DFT results

At the r²SCAN+rVV10 level, Cu2MnTe2 (space group P2/c) shows a net moment of 0.00 μB/atom.